DFT results

Formula & Space group & System & Theory & Remark & Result \\
\hline
the reaction SiH3Cl* → SiH2Cl* + H* on Si-terminated MnP-type RhSi(011) (axes b < a < c) precovered with 12.6 Si per nm² & - & 1.58 nm² cell & optB88-vdW//rev-vdW-DF2 & the same calculation in rev-vdW-DF2 missed its lab check on clean surfaces' barriers; the search may have missed a lower arrangement of the layer; it binds differently on the clean surface & energy of the transition state less that on the clean surface, both relative to the gas 0.45 eV \\
H/Ru(0001) (1 ML, fcc hollow) & - & N atom (in C10H31N5Ta, which has no bond to the surface; bonded to 2 C and Ta; N-C 1.45 Å, N-Ta 1.99 Å; one of 3 alike) of reacted Ta(NMe2)5 (turned into C10H31N5Ta (with H from the slab, with no bond to the surface)), coverage 0.99 per nm² & RPBE ΔSCF on r2SCAN+rVV10 geometries & not checked against measurements; other products may be lower; the hole is probably overscreened in this small cell; a charge-transfer final state, so the main line may lie higher & core-level N 1s binding-energy shift (relative to N bonded to 2 C and Ta in gaseous Ta(NMe2)5, a mean over 5 such atoms, after adding the adsorbate-free surface's work function) 1.90 eV \\
INT2 for cleavage of the Si-Si bond of the silicon model cluster SiH(SiH$_{3}$)$_{2}$-SiH$_{3}$ by F⁻ in aqueous solution & - & 4 further explicit waters, etchant at 1 mol/L, associative path; at this point: with the bond broken and a new group on the center & ωB97M-V/SMD//B3LYP-D4 & - & Si-Si Wiberg bond order (bond to the leaving group) 0.07; intrinsic atomic orbital charge on the central Si 0.66 e; intrinsic atomic orbital charge on the leaving Si -0.23 e; Si-F Wiberg bond order (new bond) 0.52 \\
2H-WS2 & P63/mmc & C on S's site, net spin 0 μB at charge 0 and 1 μB at charge -1 & HSE06 hybrid DFT & such values missed their lab check & relaxation energy (charge 0, from the geometry of charge -1) 0.09 eV; Huang Rhys factor (charge 0, from the geometry of charge -1) 3.1; effective phonon energy (charge 0, along the 0/-1 configuration coordinate) 29 meV; relaxation energy (charge -1, from the geometry of charge 0) 0.10 eV; Huang Rhys factor (charge -1, from the geometry of charge 0) 3.2; effective phonon energy (charge -1, along the 0/-1 configuration coordinate) 33 meV \\
the aqueous cleavage of the Si-O bond of Si(OSiH3)F2-OSiH3 (a cluster model of SiO2) by water & - & 6 further explicit waters, in pure water, an alternative to the lowest path found, associative path & ωB97M-V/SMD//B3LYP-D4 & this method missed its lab check & Gibbs energy barrier at 25 °C (largest rise from the reactants or any minimum reached first) 44.1 kJ/mol \\
a-InGaO (In:Ga = 1:5) & - & O atom (bonded to 3 Ga; 2.77 Å from the defect) at an O vacancy (charge 0; the missing O was bonded to 3 Ga; nearest metals Ga at 1.5 Å, Ga at 1.7 Å, Ga at 1.9 Å, Ga at 3.6 Å and Ga at 3.6 Å) & LAK on r2SCAN geometries & such values missed their lab check; a learned potential made the glass; the sign means little, as η is near 1 & quadrupole coupling C_Q of ¹⁷O 4.11 MHz \\
a-InZnO (In:Zn = 1:3) & - & O atom (bonded to 1 In and 3 Zn; to 2 In and 2 Zn without the defect; 2.03 Å from the defect) at an O vacancy with one H 3.5 Å away (charge -1; as H on metal; the missing O was bonded to 1 In and 3 Zn; the metals nearest to the vacant site are Zn at 1.5 Å, Zn at 2.0 Å, Zn at 2.1 Å, In at 2.1 Å and In at 3.5 Å) & r2SCAN meta-GGA & not checked against measurements; a learned potential made the glass; it may ionize in a larger cell; metals trap two of the electrons, and in HSE06 such forms are almost never as stable as charge +1; without the cell's charged background, about 0.2 eV higher per unit of positive charge; with the core hole its sign may differ & initial-state O 1s binding-energy shift (relative to its element's mean in the defect-free film) 0.05 eV; initial-state O 1s binding-energy shift (relative to the same atom without the defect) 0.12 eV \\
TaN & P-62m & dissolved Mo, rich limits set by the pure elements or spontaneous vacancies, ignoring other compounds & r2SCAN meta-GGA & this method missed its lab check; may not be converged with the cell's size; this route is in doubt & equilibrium activation energy of diffusion by Ta vacancies, from its most stable site (Ta-rich) 6.73 eV; equilibrium activation energy of diffusion by Ta vacancies, from its most stable site (N-rich) 4.03 eV \\